First-principles data

Formula & System & Method & Result \\
\hline
Sr(C5Me5)2 adsorbed on hydroxylated α-Al2O3(0001), with 15.3 bridging OH per nm² & coverage 0.73 per nm², intact & r2SCAN+rVV10 & min. nonbonded d(H···O), H in adsorbate, O in surface 2.26 Å; largest Δd(Sr-C) on adsorption -0.038 Å \\
α-cristobalite SiO2(101) with 4.9 Si-H per nm² and adsorbed H2S & coverage 0.61 per nm², intact & r2SCAN+rVV10 & min. nonbonded d(H···O), H in adsorbate, O in surface 2.52 Å; largest Δd(S-H) on adsorption 0.001 Å \\